[HSE06 hybrid DFT] Ca8PtIn2 (P-1), Sn substituting for In, 1 in 6 (remark: doubtful: it includes the strain energy of another functional's geometry): substitution energy = -0.75 eV
[DFT (PBEsol)] Yb3Pt4 (R-3), Pd substituting for Pt (site 1 of 3), 1 in 16: substitution energy = 0.31 eV
[DFT (PBEsol)] MgCd2Zn2O5 (Cm), Hg substituting for Zn (site 2 of 2), 1 in 6: substitution energy = 2.51 eV
[PET-MAD-S 1.6 (machine-learned potential)] tetragonal AgHg2GaSe4 (I-42m, No. 121), bismuth dopant on a mercury site, 1 out of 8: substitution energy = 0.62 eV
[r2SCAN meta-GGA] BaRu2O8 (P-1), N substituting for O (site 3 of 3), 1 in 24: substitution energy = 2.43 eV
[DFT (PBEsol)] tetragonal Hf2ZrTiN4 (P4/mmm, No. 123), boron dopant on a nitrogen site (next to 4 Hf and 2 Zr), 1 out of 16: substitution energy = 2.77 eV
[vdW-DF-C09] hexagonal barium titanate (P6_3/mmc, No. 194), tungsten dopant on a titanium site (site 1 of 2), 1 out of 6 (remark: doubtful: it includes the strain energy of another functional's geometry): substitution energy = 3.73 eV
[optPBE-vdW] Hf2PtS6 (P-3m1), I substituting for S (site 3 of 3), 1 in 24: substitution energy = 1.03 eV
[r2SCAN+rVV10] monoclinic Zn3Mo2O9 (P2_1/m, No. 11), hafnium dopant on a molybdenum site (site 2 of 2), 1 out of 4 (remark: doubtful: it includes the strain energy of another functional's geometry): substitution energy = 1.19 eV
[r2SCAN+SOC] VAl12 (Im-3), Ge substituting for Al, 1 in 24 (remark: doubtful: it includes the strain energy of another functional's geometry): substitution energy = 0.10 eV
[DFT (PBEsol)] monoclinic YScInN3 (P2/m, No. 10), oxygen dopant on a nitrogen site (next to 3 In, 1 Sc and 2 Y), 1 out of 12: substitution energy = -2.64 eV
[SOGGA] monoclinic TiIrAu (C2/m, No. 12), nickel dopant on an iridium site, 1 out of 12 (remark: doubtful: it includes the strain energy of another functional's geometry): substitution energy = 0.35 eV
[HSE06 hybrid DFT] tetragonal K2PdF4 (potassium tetrafluoropalladate(II)) (P4/mmm, No. 123), chlorine dopant on a fluorine site, 1 out of 16: substitution energy = 1.55 eV
[DFT-LDA] tetragonal Sc2ZnAl2 (P4/mbm, No. 127), gallium dopant on an aluminum site, 1 out of 16 (remark: doubtful: it includes the strain energy of another functional's geometry): substitution energy = -0.44 eV
[HSE06 hybrid DFT] Na3VO3S (R3c), Cl substituting for S, 1 in 4 (remark: doubtful: it includes the strain energy of another functional's geometry): substitution energy = -0.09 eV
[DFT-LDA] tilasite (CaMgAsO4F), phosphorus dopant on an arsenic site, 1 out of 4 (remark: doubtful: it includes the strain energy of another functional's geometry): substitution energy = -4.08 eV